| Formula | Case | Theory | Remark | Trap energy ET − EV for the +1/0 transition, referenced to the Si valence band [eV] |
|---|---|---|---|---|
| interstitial Si near the interface of HfO2/SiO2 on Si(001) | 2.2 Å into the amorphous SiO2 from interface 2, the first interface of SiO2 with HfO2, bonded to 4 O at charge +2, bonded to 2 O at charge 0 | r²SCAN | one site in one model; a metastable level in HSE06; includes a wider rearrangement of the stack; the defect moves or rebonds away from this site; its depth differs with its charge; the same calculation in HSE06 missed its lab check | 0.12 |
| interstitial H near the interface of SiO2 on Si(001) under 1.5% biaxial tension | 1.2 Å into the amorphous SiO2 from interface 1, bonded to 1 Si at charge +1, bonded to 1 H at charge -1 | HISS | one site in one model; one charge is only metastable; includes a wider rearrangement of the stack; its rebonding leaves an atom further out short of a bond; the H stays a proton, with its electrons on the stack's own atoms; the same calculation in HSE06 missed its lab check | 1.49 |